First-principles data

We ran PBEsol on Mo1 Nb2 P4 Ta1 (P3m1) and found that its elastic stiffness constant C33 is 437.9 GPa, its elastic stiffness constant C44 is 200.4 GPa, its Hill-averaged Poisson ratio is 0.240, its polycrystalline longitudinal sound velocity is 6.968 km s⁻¹, its transverse sound velocity v_t of the polycrystalline aggregate is 4.076 km s⁻¹ and its θ_D from elastic constants is 543.6 K.

When In1 O6 Sc1 Zn3 (R3m) is calculated with r²SCAN, the calculated E_gap is 1.48 eV.

We ran rSCAN on Bi1 In1 Sb2 Te6 (Imm2) and found that its electronic density of states near the Fermi level (within about 0.2 eV) is 0.441 states/eV per atom.

We ran LDA on Bi1 Cd1 I1 S2 (C2/m) (with the lattice vectors of MgBiS₂I) and found that its calculated smallest direct gap is 1.567 eV.

When HfCuGe (P63/mmc) is calculated with HSE06 (remark: without LO-TO splitting), the highest optical phonon frequency at Γ is 275 cm^-1.

We ran PBEsol on Ni2AgAl3 (P4/mmm) and found that its intrinsic resistivity at 300 K is 7.1 micro-ohm cm.

We ran HSE06 on ordered TiTa₀.₅Nb₁.₅ (P3m1) (with the lattice vectors of Ti₂TaW₃) and found that its electronic density of states near the Fermi level (within about 0.2 eV) is 1.044 states/eV per atom.

We ran r²SCAN on Pd2NiAl3 (P4/mmm) and found that its electronic density of states near the Fermi level (within about 0.2 eV) is 0.344 states/eV per atom, its unscreened plasma energy averaged over polarisation directions is 7.319 eV, its basal-plane Drude plasma energy ħω_p is 7.568 eV, its free-carrier plasma energy in the c direction is 6.793 eV, its orientation-averaged ρλ product is 8.598 10⁻¹⁶ Ω m² and its in-plane ρλ product is 7.962 10⁻¹⁶ Ω m².

We ran PBEsol on pyrite-type plumbic oxide (Pa-3) and found that its total-energy difference E − E_Pnnm is 28.67 meV atom⁻¹.

When CsPbSb (R3m) is calculated with SCAN (remark: doubtful: it includes the strain energy of another functional's geometry), the E_form is -0.41 eV atom⁻¹.

When Au3 Hf2 Pd1 (P4mm) is calculated with vdW-DF-cx, the calculated E_gap is 0.00 eV.

When Cd1 Mg4 S6 Zn1 (P2/m) is calculated with PBEsol+D3(BJ), the m_e* is 0.30 m_e.

We ran HSE06 on tantalum(II) oxide (R-3m) (with the lattice vectors of VO) and found that its electronic density of states near the Fermi level (within about 0.2 eV) is 0.288 states/eV per atom and its average Fermi velocity is 11.23 10⁵ m/s.

When MgY2S3 (P-3m1) is calculated with r²SCAN (remark: doubtful), the ρλ product along [001] is 166.4 10⁻¹⁶ Ω m².

We ran PBEsol on ordered Ba₀.₅Sr₂.₅SiO₅ (Fmm2) (remark: doubtful) and found that its hole effective mass m_h* harmonically averaged over directions is 1.204 m_e.

We ran r2SCAN+rVV10 on C1 Ge1 Si10 (P3m1) (-0.75% isotropic strain within the (11-20) plane) and found that its mean atomic volume is 18.5 A^3/atom.

We ran HSE06 on Au1 Ba1 Sn1 (Imm2) (remark: doubtful: it includes the strain energy of another functional's geometry) and found that its E_form is -0.76 eV atom⁻¹.

When Li2TaNbO4 (P-3m1) (2 + 2 superlattice) is calculated with PBEsol, the mass density is 7.755 g/cm3, the ⟨d_NN⟩ is 2.110 Å, the a-axis length is 2.889 Å, the c-axis length is 20.84 Å, the mean separation ⟨d⟩ between niobium and its 6 closest neighbors is 2.125 Å and the mean separation ⟨d⟩ between tantalum and its 6 closest neighbors is 2.133 Å.

We ran PBEsol on Ag2 Mg1 Pb1 S4 (P-42m) and found that its E_form is -0.41 eV atom⁻¹.

When Hg2 Mg1 O7 Zn4 (R3m) is calculated with r²SCAN, the calculated E_gap is 0.00 eV.

We ran r²SCAN on Ag1 O3 S1 V1 Zn1 (P1) and found that its static dielectric constant is 8.8.

We ran vdW-DF2 on K4 Sb2 Zn1 (R-3m) and found that its E_form is -0.58 eV atom⁻¹.

We ran BLYP on Pb1 Sn4 Te5 (R-3m) and found that its E_form is -0.30 eV atom⁻¹.

When Cu2 Ir1 Ni1 (Pmm2) is calculated with PET-OMat-S (machine-learned potential), the E_form is 0.08 eV atom⁻¹.